DFT results

Crystal  Symmetry  Method  Volume [Å³/atom]
Ni2PdSn  No. 194  r²SCAN  14